Simulation summary

Task: estimate the hybrid DFT (HSE06) result for the point defect Si_{As} in sperrylite (platinum diarsenide).
Answer: (-1/0) thermodynamic transition level above the valence band edge 0.00 eV and (-1/0) thermodynamic transition level below the conduction band edge 0.61 eV

Task: estimate the hybrid DFT (HSE06) result for the point defect N_{S} in Al₄C₂SeS (space group #82) (remark: further charges may be stable).
Answer: (-1/0) thermodynamic transition level above the valence band edge 0.35 eV and (-1/0) thermodynamic transition level below the conduction band edge 1.94 eV

Q: What does DD-RSH-CAM give for the point defect Hf_{W} in tungstenite (tungsten(IV) sulfide) (space group #194)?
A: The (-1/0) thermodynamic transition level above the valence band edge is 0.33 eV, the (-1/0) thermodynamic transition level below the conduction band edge is 1.29 eV, the (-2/-1) thermodynamic transition level above the valence band edge is 0.90 eV and the (-2/-1) thermodynamic transition level below the conduction band edge is 0.71 eV.

Q: What does hybrid DFT (HSE06) give for the point defect C_{O} in Dy₂O₃ (dysprosium sesquioxide) (space group #164) (site 1a at 0 0 0) (remark: further charges may be stable; 4f levels left out)?
A: The (+3/+4) thermodynamic transition level above the valence band edge is 2.38 eV, the (+3/+4) thermodynamic transition level below the conduction band edge is 3.37 eV, the (+1/+3) thermodynamic transition level above the valence band edge is 2.67 eV, the (+1/+3) thermodynamic transition level below the conduction band edge is 3.07 eV, the (0/+1) thermodynamic transition level above the valence band edge is 2.73 eV and the (0/+1) thermodynamic transition level below the conduction band edge is 3.02 eV.